Simulation summary

O-vacancy defect in low-density a-InGaZnO$_{4}$ (4.75 g cm⁻³), 168-atom model no. 6
functional: DD-PBE0
remark: a learned potential made the glass; not checked against measurements
long-range migration barrier from the lowest-energy site, charge state +2: 1.97 eV

a-HfO$_{2}$ with a surface OH coverage of 6.7 per nm², reaction C3H9Si* + H2 → C3H10Si + H* at a full inhibitor layer of (dimethylamino)trimethylsilane (bound by SiMe3(NMe2) + H* → SiC3H9* + C2H7N; 2.5 per nm²), cell footprint 1.19 nm², gas pressure set to 10 Pa
functional: transition-state theory on optB88-vdW//r²SCAN+rVV10
remark: r2SCAN+rVV10 missed its lab check on layers' densities and losses; one patch of a glass that a learned potential made; with estimated vibrations
log10 of the net turnover frequency in s⁻¹ at 150 °C, neglecting competing reactions: -26.9
log10 of the net turnover frequency in s⁻¹ at 250 °C, neglecting competing reactions: -21.4
log10 of the net turnover frequency in s⁻¹ at 350 °C, neglecting competing reactions: -17.6
log10 of the net turnover frequency in s⁻¹ at 450 °C, neglecting competing reactions: -14.9

gaseous bis(hexafluoroacetylacetonato)palladium (Pd(hfac)2), C atom (bonded to H and 2 C; one of 2 alike), isolated molecular species
functional: PBEsol ΔSCF on r²SCAN+rVV10 geometries
remark: its lab check passed, but lacked some of these elements
C 1s core ionization energy (vacuum-level reference, calibrated using one measured peak): 291.29 eV
C 1s binding energy shift relative to C bonded to 4 H in gas-phase CH$_{4}$: 0.45 eV

Mo((CH3)3CN)2(N(CH3)2)2 adsorbed on Mo/Si-terminated tetragonal MoSi2(110)
functional: r²SCAN+rVV10//rev-vdW-DF2
remark: the same calculation in rev-vdW-DF2 missed its lab check on binding energies
harmonic Gibbs free energy of adsorption at 10 Pa and 200 °C: -1.35 eV
harmonic Gibbs free energy of adsorption at 10 Pa and 300 °C: -0.94 eV
harmonic Gibbs free energy of adsorption at 10 Pa and 400 °C: -0.53 eV